Computed values

* amorphous InGaZnO4 (cooled at 270 K/ps), Ga atom (neighbours O at 1.80, 1.82 and 1.83 Å; nearest metal Zn at 3.11 Å; 1.75 Å from the defect) with the most spin in its sphere at an O vacancy (charge +1; the missing O was bonded to 1 In, 1 Ga and 2 Zn; nearest metals Ga at 1.8 Å, Zn at 2.1 Å, In at 2.3 Å, Zn at 2.7 Å and Ga at 3.5 Å): HSE06 on r²SCAN geometries (remark: a learned potential made the glass; it may ionize in a larger cell; this form is never the stable one in HSE06) atomic s spin population ρs in the PAW sphere 0.056 electrons, p-orbital spin population in the atom's PAW sphere 0.069 electrons, d-projected spin population within the atomic PAW sphere 0.013 electrons
* amorphous InGaZnO_x (In/Ga/Zn molar ratio 1/4/1), Ga atom (neighbours O at 1.89, 1.89, 1.92, 2.01 and 2.02 Å; H at 2.14 Å; nearest metal Ga at 2.91 Å; 2.14 Å from the defect) at interstitial H (charge 0; as H on metal; nearest metals Zn at 2.0 Å, Ga at 2.1 Å, Ga at 2.6 Å, Ga at 2.9 Å and Ga at 3.2 Å): r²SCAN (remark: a learned potential made the glass; this form is never the stable one in HSE06) atomic s spin population ρs in the PAW sphere -0.005 electrons, p-orbital spin population in the atom's PAW sphere -0.005 electrons, d-projected spin population within the atomic PAW sphere 0.007 electrons
* a-Ga-Zn-O (cation ratio Ga:Zn = 5:1), Ga atom (neighbours O at 1.81, 1.81 and 1.86 Å; nearest metal Ga at 2.72 Å; 1.59 Å from the defect) at an O vacancy (charge +1; the missing O was bonded to 3 Ga; nearest metals Ga at 1.6 Å, Ga at 1.7 Å, Ga at 2.6 Å, Ga at 3.3 Å and Ga at 3.4 Å): HSE06 on r²SCAN geometries (remark: a learned potential made the glass; the structure isn't a minimum in HSE06; this form is never the stable one in HSE06) atomic s spin population ρs in the PAW sphere 0.042 electrons, p-orbital spin population in the atom's PAW sphere 0.090 electrons, d-projected spin population within the atomic PAW sphere 0.016 electrons
* amorphous InGaZnO_x (In/Ga/Zn molar ratio 2/1/2), In atom (neighbours O at 2.13, 2.17, 2.18, 2.18, 2.28 and 2.47 Å; nearest metal In at 3.09 Å; 4.49 Å from the defect) at an O vacancy (charge +1; the missing O was bonded to 2 In, 1 Ga and 1 Zn; nearest metals Ga at 1.8 Å, Zn at 1.9 Å, In at 2.7 Å, In at 2.7 Å and Zn at 3.3 Å): LAK on r²SCAN geometries (remark: a learned potential made the glass; this form is never the stable one in HSE06) atomic s spin population ρs in the PAW sphere 0.002 electrons, p-orbital spin population in the atom's PAW sphere 0.001 electrons, d-projected spin population within the atomic PAW sphere 0.001 electrons
* amorphous In-Ga-Zn oxide (In:Ga:Zn = 1:3:6), In atom (neighbours O at 2.04, 2.06, 2.07 and 2.10 Å; H at 2.30 Å; nearest metal Zn at 3.21 Å; 2.3 Å from the defect) at interstitial H (charge 0; as H on metal; nearest metals Zn at 1.7 Å, In at 2.3 Å, Zn at 2.5 Å, Ga at 2.6 Å and Ga at 3.2 Å): r²SCAN (remark: a learned potential made the glass; the structure isn't a minimum in HSE06; this form is never the stable one in HSE06) atomic s spin population ρs in the PAW sphere -0.006 electrons, p-orbital spin population in the atom's PAW sphere -0.007 electrons, d-projected spin population within the atomic PAW sphere 0.002 electrons
* a-Ga-Zn-O (cation ratio Ga:Zn = 1:5), O atom (neighbours Ga at 1.85 Å (which has 4 O), Zn at 1.97 Å (4 O), Zn at 2.00 Å (3 O), Zn at 2.41 Å (5 O); 3.09 Å from the defect) at an O vacancy (charge +1; the missing O was bonded to 4 Zn; nearest metals Zn at 1.5 Å, Zn at 2.0 Å, Zn at 2.0 Å, Zn at 2.9 Å and Zn at 3.5 Å): HSE06 on r²SCAN geometries (remark: a learned potential made the glass; this form is never the stable one in HSE06) atomic s spin population ρs in the PAW sphere 0.002 electrons, p-orbital spin population in the atom's PAW sphere 0.035 electrons
* a-In-Ga-O (cation ratio In:Ga = 1:1), In atom (neighbours O at 2.05, 2.09, 2.13, 2.18 and 2.20 Å; nearest metal In at 3.35 Å; 4.28 Å from the defect) at an O vacancy (charge +1; the missing O was bonded to 3 Ga; nearest metals Ga at 2.0 Å, Ga at 2.0 Å, Ga at 2.4 Å, In at 3.4 Å and Ga at 3.7 Å): r²SCAN (remark: a learned potential made the glass; it may ionize in a larger cell; this form is never the stable one in HSE06) atomic s spin population ρs in the PAW sphere 0.002 electrons, p-orbital spin population in the atom's PAW sphere 0.000 electrons, d-projected spin population within the atomic PAW sphere 0.000 electrons
* amorphous InGaZnO_x (In/Ga/Zn molar ratio 1/3/2), O atom (neighbours Ga at 1.84 Å (which has 3 O), Ga at 1.92 Å (5 O), Zn at 2.12 Å (4 O), In at 2.58 Å (6 O); 3.24 Å from the defect) at an O vacancy (charge +1; the missing O was bonded to 2 Ga and 1 Zn; nearest metals Ga at 1.9 Å, Ga at 1.9 Å, Zn at 2.8 Å, Ga at 3.2 Å and Ga at 3.3 Å): r²SCAN (remark: a learned potential made the glass; this form is never the stable one in HSE06) atomic s spin population ρs in the PAW sphere 0.003 electrons, p-orbital spin population in the atom's PAW sphere 0.084 electrons
* a-Ga-Zn-O (cation ratio Ga:Zn = 1:2), O atom (neighbours Ga at 1.81 Å (which has 4 O), Ga at 1.88 Å (3 O), Zn at 1.93 Å (4 O); 2.65 Å from the defect) at an O vacancy (charge +1; the missing O was bonded to 2 Ga and 2 Zn; nearest metals Ga at 1.7 Å, Zn at 2.4 Å, Zn at 2.7 Å, Ga at 2.9 Å and Zn at 3.3 Å): r²SCAN (remark: a learned potential made the glass; it may ionize in a larger cell; this form is never the stable one in HSE06) atomic s spin population ρs in the PAW sphere 0.008 electrons, p-orbital spin population in the atom's PAW sphere 0.058 electrons
* a-In-Ga-O (cation ratio In:Ga = 1:2), Ga atom (neighbours O at 1.80, 1.86 and 1.89 Å; nearest metal Ga at 2.92 Å; 1.84 Å from the defect) with the most spin in its sphere at an O vacancy (charge +1; the missing O was bonded to 1 In and 3 Ga; nearest metals Ga at 1.8 Å, Ga at 1.8 Å, Ga at 2.3 Å, In at 2.8 Å and Ga at 3.1 Å): r²SCAN (remark: a learned potential made the glass; this form is never the stable one in HSE06) atomic s spin population ρs in the PAW sphere 0.110 electrons, p-orbital spin population in the atom's PAW sphere 0.112 electrons, d-projected spin population within the atomic PAW sphere 0.007 electrons
* amorphous InGaZnO_x (In/Ga/Zn molar ratio 1/1/2), Zn atom (neighbours O at 1.87, 1.88 and 1.91 Å; nearest metal Zn at 2.89 Å; 2.07 Å from the defect) at an O vacancy (charge +1; the missing O was bonded to 1 Ga and 2 Zn; nearest metals Ga at 1.9 Å, Zn at 2.1 Å, Zn at 2.5 Å, Zn at 3.2 Å and Ga at 3.3 Å): LAK on r²SCAN geometries (remark: a learned potential made the glass; this form is never the stable one in HSE06) atomic s spin population ρs in the PAW sphere 0.004 electrons, p-orbital spin population in the atom's PAW sphere 0.013 electrons, d-projected spin population within the atomic PAW sphere 0.013 electrons
* amorphous InGaZnO_x (In/Ga/Zn molar ratio 2/3/1), O atom (neighbours Ga at 1.86 Å (which has 4 O), Ga at 1.91 Å (3 O), In at 2.13 Å (5 O); 2.87 Å from the defect) at an O vacancy (charge +1; the missing O was bonded to 2 Ga and 1 Zn; nearest metals Ga at 1.8 Å, Zn at 2.0 Å, In at 2.5 Å, Ga at 3.0 Å and Zn at 3.2 Å): LAK on r²SCAN geometries (remark: a learned potential made the glass; it may ionize in a larger cell; this form is never the stable one in HSE06) atomic s spin population ρs in the PAW sphere 0.011 electrons, p-orbital spin population in the atom's PAW sphere 0.048 electrons
* amorphous InGaZnO_x (In/Ga/Zn molar ratio 2/1/3), O atom (neighbours Ga at 1.83 Å (which has 3 O), Zn at 2.00 Å (5 O), Ga at 2.10 Å (5 O), Zn at 2.15 Å (5 O); 3.43 Å from the defect) at an O vacancy (charge +1; the missing O was bonded to 1 In, 1 Ga and 1 Zn; nearest metals Ga at 2.0 Å, Zn at 2.2 Å, In at 2.3 Å, In at 2.9 Å and Zn at 3.2 Å): HSE06 on r²SCAN geometries (remark: a learned potential made the glass; this form is never the stable one in HSE06) atomic s spin population ρs in the PAW sphere 0.002 electrons, p-orbital spin population in the atom's PAW sphere 0.049 electrons
* amorphous InGaZnO_x (In/Ga/Zn molar ratio 2/1/1), O atom (neighbours In at 2.05 Å (which has 5 O), In at 2.10 Å (5 O), In at 2.12 Å (4 O); 2.32 Å from the defect) at an O vacancy (charge +1; the missing O was bonded to 3 In; nearest metals In at 1.8 Å, In at 2.1 Å, In at 2.3 Å, In at 3.1 Å and Ga at 3.3 Å): r²SCAN (remark: a learned potential made the glass; it may ionize in a larger cell; this form is never the stable one in HSE06) atomic s spin population ρs in the PAW sphere 0.010 electrons, p-orbital spin population in the atom's PAW sphere 0.032 electrons
* a-Ga-Zn-O (cation ratio Ga:Zn = 1:1), O atom (neighbours Ga at 1.82 Å (which has 4 O), Ga at 1.84 Å (3 O), Zn at 2.03 Å (4 O); 2.61 Å from the defect) at an O vacancy (charge +1; the missing O was bonded to 2 Ga and 1 Zn; nearest metals Zn at 1.5 Å, Ga at 1.8 Å, Ga at 3.0 Å, Ga at 3.1 Å and Ga at 3.3 Å): LAK on r²SCAN geometries (remark: a learned potential made the glass; this form is never the stable one in HSE06) atomic s spin population ρs in the PAW sphere 0.006 electrons, p-orbital spin population in the atom's PAW sphere 0.075 electrons